First-principles data

Within r2SCAN meta-GGA, Ni₉N (I4/mmm) (remark: the magnetic order is undecided) is found to have a total magnetic moment per atom of 0.00 Bohr magnetons per atom. Lu₂CuFeO₅ (R3m) was studied in r2SCAN+U, where its E(lowest collinear) − E(spin spiral) equals 10.3 meV per magnetic atom, its turn angle per unit length of the magnetic spiral equals 351 ° per nm, its spin-spiral period length 2π/q equals 10 Å and its deviation from collinearity of the nearest mutually rotated spins in the spin spiral equals 60 degrees. Within r2SCAN meta-GGA, Sc₂NiGa (Fm-3m) is found to have a maximum local moment m_max of 0.52 μ_B, a magnetization of 0.00 T, a Fermi-level spin polarization magnitude of 0.00 % and an energy change from FM to the most stable non-FM ordering of -11 meV per magnetic atom. Within r2SCAN meta-GGA, Mg₂NbN₃ (Ama2) is found to have a cell volume per atom of 16.1 Å³ per atom.